DFT results

LaY4P5 [Immm], (100) surface, 8.0 Å film; DFT-LDA (remark: doubtful: it includes the strain energy of another functional's geometry); E_surf 1.55 J/m²